Simulation summary

Within r²SCAN, Y₂ScSbO₇ (space group Imma) (at 300 K) is found to have a median mean free path (MFP) of heat-conducting phonons of 17 nm, a median phonon group velocity (heat-carrying modes) of 3.8 km s⁻¹ and a median lifetime of the phonons responsible for heat conduction of 4.3 ps.
BaGa₂SiSe₆ (space group P1) was studied in r2SCAN and r2SCAN+rVV10 (remark: signs depend on the cell's orientation), where its ionic part of the EO coefficient r33 equals -1.56 pm/V, its ionic part of the EO coefficient r11 equals -0.60 pm/V, its ionic part of the EO coefficient r22 equals -0.91 pm/V, its ionic part of the EO coefficient r12 equals -0.67 pm/V, its ionic part of the EO coefficient r43 equals 0.25 pm/V and its ionic part of the EO coefficient r61 equals -0.46 pm/V.